We ran r²SCAN+rVV10 on Rb2MnS3 in Cmce, no. 64 and found that its avg. spin mag. moment per Mn (own + induced) is 3 μB.
We ran DFT-r2SCAN on Ho5Tl3 in I4/mcm, no. 140 and found that its real part of the relative permittivity at 633 nm is -4.0 and its optical dielectric constant (imaginary part, 633 nm) is 12.
When La8PtIn2 in C2/m, no. 12 is calculated with DFT-r2SCAN, the volume per atom is 32.0 Å³/atom.
We ran r²SCAN+U on FeAl4O7 in Cmcm, no. 63 (remark: elastically unstable) and found that its density is 3.34 g/cm^3.
We ran DFT-r2SCAN on TaNiRhCu in I-4m2, no. 119 and found that its n(Cu 3d) per atom summed over filled states is 9.7 and its band center ε_3d − EF of occupied Cu states is -3.28 eV.
When K2CaThF8 in I-4m2, no. 119 is calculated with DFT-r2SCAN, the formation energy per atom is -3.95 eV atom⁻¹.
We ran r²SCAN+rVV10 on Ba3Zn2Sb2As2 in C2/m, no. 12 and found that its nearest-neighbour bond length d(Zn–As) is 2.55 angstrom, its nearest-neighbour bond length d(Zn–Sb) is 2.78 angstrom and its nearest-neighbour bond length d(Ba–As) is 3.24 angstrom.
When InSn2GeTe4 in P2/m, no. 10 is calculated with r²SCAN+rVV10, the shear elastic modulus is 25.0 GPa, the elastic modulus is 64.0 GPa, the Poisson ratio (ν) is 0.28, the density is 6.54 g/cm^3, the bulk modulus under hydrostatic loading is 49.2 GPa and the universal anisotropy is 2.1.
We ran DFT-HSE06 on SrBi2As2 in R-3m, no. 166 and found that its calculated band gap is 0.00 eV.
When CaAu2ZnGa2 in P-3m1, no. 164 is calculated with DFT-r2SCAN, the 450 nm reflectance is 57 %, the 550 nm reflectance is 68 %, the 633 nm reflectance is 66 % and the 650 nm reflectance is 66 %.
We ran DFT-r2SCAN on Na2NpHfN4 in P2/m, no. 10 and found that its shear elastic modulus is 63.0 GPa, its elastic modulus is 160 GPa, its Poisson ratio (ν) is 0.27, its density is 7.93 g/cm^3, its bulk modulus under hydrostatic loading is 101 GPa and its universal anisotropy is 2.1.
We ran r²SCAN+rVV10 on C18H16N2O2 in P-1, no. 2 and found that its effective mass of holes in a direction inclined at 8° to [10−1] is 9.4 m₀, its effective mass of holes in a direction inclined at 23° to [1−11] is 37 m₀ and its effective mass of holes in a direction inclined at 17° to [111] is 50 m₀.
We ran r²SCAN+rVV10 shifted to the HSE06 gap on C7H11NO7 in P2_1, no. 4 and found that its real part of the refractive index for E ∥ b at 589 nm is 1.50, its 589 nm refractive index along an indicatrix axis inclined at 35° to a is 1.66 and its refractive index at 589 nm at 41° to the c axis is 1.81.
We ran DFT-r2SCAN on Ni2Ru2Ir in P21/m and found that its unscreened intraband plasma energy is 3.57 eV, its minimum unscreened ħω_p over polarizations is 2.99 eV, its plasmonic FOM (−Re ε/Im ε) at 633 nm is 0.31, its solar absorptance of an opaque sample is 27 %, its fraction of daylight transmitted by a 10-nm-thick film is 9 % and its spectral width of the hyperbolic regime is 0.00 eV.
We ran r²SCAN+U on Mn5Si3O12 in I41/a and found that its density is 4.41 g/cm^3.
We ran DFT-r2SCAN on SrCaAu2Ge2 in P-3m1, no. 164 and found that its K0 is 62 GPa.